Computed values

PBEsol run on tetragonal Pt2RhAl (P4/mmm) (remark: without LO-TO splitting) finished: highest phonon wavenumber at q = 0 (without LO–TO splitting) = 244 cm⁻¹
PET-OMAD-S (machine-learned potential) run on orthorhombic La2PtSn3 (Imm2) finished: formation energy per atom = -0.80 eV/atom
MS-PBEl run on L21 FeCo2Ge, +1.2% axial strain in the [110] direction finished: V/N = 11.7 Å³ per atom
r2SCAN run on MoRh2Al3 (P4/mmm) finished: formation energy per atom = -0.78 eV/atom